ScMg (Pm-3m, No. 221), lattice fixed to that of CeMg
functional: DFT-PBE
density of states within about 0.2 eV of the Fermi level: 1.374 states/eV per atom
mean Fermi velocity: 3.154 10⁵ m/s
shear modulus (Hill average): 16.77 GPa
Young's modulus (Hill average): 39.66 GPa
elastic constant C11: 28.21 GPa
elastic constant C12: 17.11 GPa

Mo4BCP2 (P-3m1)
functional: DFT-PBE
density of states within about 0.2 eV of the Fermi level: 0.686 states/eV per atom

vanadium disulfide, two-dimensional structure, lattice fixed to that of SnS2
functional: DFT-PBE
density of states within about 0.2 eV of the Fermi level: 1.249 states/eV per atom
spin polarisation near the Fermi level: 97.86 %
largest spin moment on one atom: 1.251 μB

NbV2O6 (P-3m1, No. 164)
functional: PBE+U
remark: doubtful: the average over energy may be far from the value at the Fermi level itself, and can even change the other way
density of states within about 0.2 eV of the Fermi level: 0.533 states/eV per atom

Sn2CGe (P3m1, No. 156)
functional: SCAN
density of states within about 0.2 eV of the Fermi level: 0.211 states/eV per atom

V2PAsS6 (Cm)
functional: WC
density of states within about 0.2 eV of the Fermi level: 0.514 states/eV per atom
spin polarisation near the Fermi level: 99.84 %
largest spin moment on one atom: 1.958 μB

indium (Pm-3m, No. 221)
functional: rev-vdW-DF2
density of states within about 0.2 eV of the Fermi level: 0.565 states/eV per atom
mean Fermi velocity: 12.96 10⁵ m/s

HfTiGe2Si2 (F222, No. 22), -0.8% isotropic strain within the (010) plane
functional: DFT-PBEsol
density of states within about 0.2 eV of the Fermi level: 0.335 states/eV per atom
energy relative to the unstrained cell: 2.457 meV/atom
mean in-plane stress, positive in tension: -3.189 GPa